DFT results

r²SCAN+rVV10 gives a surface O atom (bonded to Ga, and to Si of the adsorbate; 0.4 Å below the adsorbate-free surface's top heavy atom; one of 2 alike) beside the adsorbed product of the step O-H* + O-SiCl3* → (O)2SiCl2* + HCl (earlier: SiCl4 binds at O-H and loses Cl as HCl) on amorphous InGaZnO4 with 6.9 OH per nm² (coverage 0.86 per nm²) (remark: one small patch, and a learned potential made the glass; the surface is metastable, as it has a lower form; the product may have lower forms) a bond length d(O-Ga) of 1.83 angstrom and an O–Si(ads) bond length of 1.60 angstrom.